Calculated properties

crystal	symmetry	system	functional	remark	result
Au6Ag2In	C2/m	(001) surface, 8.2 Å film	HSE06	-	calculated band gap 0.00 eV
chalcopyrite CuAlS2	I-42d	-	r2SCAN	-	formation energy -0.99 eV per atom
hexagonal La3RhAg2In3(10-10) surface	P-62m, hexagonal	19.5 Å thick layer	r2SCAN	-	mean distance to the nearest neighbour 2.888 Å; distance between the film's outermost nuclei 18.08 Å; shortest distance between two atoms 2.571 Å
trigonal Cd2SnS2Se(11-20) surface	P3m1, trigonal	7.9 Å thick layer	WC	-	electron affinity 3.91 eV
monoclinic HfZr2Ti3N6	P2/m, monoclinic	neutral Ti monovacancy (site 1 of 2), 24-atom supercell, elemental reference states	SevenNet-0 (machine-learned potential)	-	formation energy 2.98 eV
monoclinic MgLaCu2Ga2	C2/m, monoclinic	neutral La antisite on the Cu site, 24-atom supercell	optPBE-vdW	-	density of states within about 0.4 eV of the Fermi level 0.503 states/eV per atom
tetragonal Y5Ir4Ni	P4/mmm, tetragonal	-	BLYP	doubtful: it includes the strain energy of another functional's geometry	formation energy -0.88 eV per atom
tetragonal PtPd2Al(101) surface	I4/mcm, tetragonal	8.9 Å thick layer	LDA	doubtful: it includes the strain energy of another functional's geometry	surface energy 2.05 J/m²
SrPdRuGe2	I-4m2	-	PBEsol	-	elastic constant C33 119.8 GPa; elastic constant C44 62.75 GPa; Poisson's ratio (Hill average) 0.242; longitudinal speed of sound in a polycrystal 4.741 km/s; transverse speed of sound in a polycrystal 2.767 km/s; elastic Debye temperature 343.4 K
orthorhombic Y5AgZn2	Fmmm, orthorhombic	Cd incorporated on the Zn sublattice, site fraction 1/8	PBEsol	-	substitution energy 0.21 eV
orthorhombic In2AlNP2(010) surface	Imm2, orthorhombic	5.9 Å thick layer	r2SCAN	-	surface energy 0.99 J/m²
MgAg2SiS4	I-42m	-	PBEsol	doubtful	hole mass (harmonic mean over directions) 1.046 m_e
trigonal Hf3ZrC2Sn2(11-20) surface	P3m1, trigonal	8.3 Å thick layer	r2SCAN	-	mean distance to the nearest neighbour 2.396 Å; distance between the film's outermost nuclei 6.780 Å; shortest distance between two atoms 2.145 Å
Fe3Ga	Pm-3n	Pb substituting for Ga, 1 in 8	r2SCAN	-	density of states within about 0.4 eV of the Fermi level 0.529 states/eV per atom; spin polarisation near the Fermi level -27.26 %; largest spin moment on one atom 2.604 μB
tetragonal RuIn2	P4/mmm, tetragonal	Cd incorporated on the In sublattice, site fraction 1/16	r²SCAN+SOC	-	density of states within about 0.4 eV of the Fermi level 0.453 states/eV per atom
orthorhombic Ru3GaAl2	Cmmm, orthorhombic	neutral Ga antisite on the Al site, 24-atom supercell	HSE06	-	density of states within about 0.4 eV of the Fermi level 0.611 states/eV per atom
periclase (magnesium oxide)	-	Ga incorporated on the Mg sublattice, doped with 6.25% gallium	r2SCAN	-	lattice constant a 4.225 Å; mean distance from the doped site to its 6 nearest neighbours 2.185 Å; change in volume per atom 2.153 %
AuCuIn	I4mm	(100) surface, 8.5 Å film	optB88-vdW	-	surface energy 1.07 J/m²
Cs2Cu3SnF12	R-3m	neutral Cs vacancy, 36-atom cell, from the pure elements	r²SCAN+D3(BJ)	not the ground state; doubtful: it includes the strain energy of another functional's geometry	formation energy 5.82 eV
Fe3Ni	R-3m	(0001) surface, 4.0 Å film	r2SCAN	-	magnetic moment 2.38 μB per atom
cubic Ti3Te(111) surface	Pm-3m, cubic	11.8 Å thick layer	r²SCAN+SOC	-	calculated band gap 0.00 eV
cubic V6RhCu	Pm-3, cubic	neutral Cu monovacancy, 32-atom supercell	PBEsol	-	density of states within about 0.4 eV of the Fermi level 1.100 states/eV per atom
hexagonal Ca3Mg3In2Ga	P-62m, hexagonal	-	PET-OMat-S (machine-learned potential)	-	formation energy -0.35 eV per atom
trigonal WTi5C4Si2	P3m1, trigonal	neutral Ti monovacancy (site 5 of 5), 48-atom supercell, elemental reference states	PBEsol	-	formation energy 6.78 eV